Simulation summary

* ZnHfO$_{3}$ (No. 148): RPA@r2SCAN (remark: doubtful: it includes the strain energy of another functional's geometry) energy of formation -2.85 eV per atom
* RbTl$_{3}$I$_{4}$ (No. 65): AM05 bulk modulus 14 GPa